crystal; space group; case; method; remark; formation energy [eV/atom]
Si5GeN8; R-3m; -; revPBE; doubtful: it includes the strain energy of another functional's geometry; -0.57
Pt3Se4Te2; #156; -; vdW-DF-cx; -; -0.29
HfZrS4; P21/m; sheet, 1 layer; vdW-DF; doubtful: it includes the strain energy of another functional's geometry; -1.75
titanium aluminum silicide (Ti4AlSi3); #6; -; PBE; doubtful: it includes the strain energy of another functional's geometry; -0.65
cadmium tin oxide (CdSn5O6); #25; -; RPBE+D3; doubtful: it includes the strain energy of another functional's geometry; -1.13
Ru-Ag compound RuAg2; #225; -; PBEsol; doubtful: it includes the strain energy of another functional's geometry; 1.18
IrNiGeSi; #31; -; WC; doubtful: it includes the strain energy of another functional's geometry; -0.52
In5P4Sb; #160; -; vdW-DF-cx; doubtful: it includes the strain energy of another functional's geometry; -0.12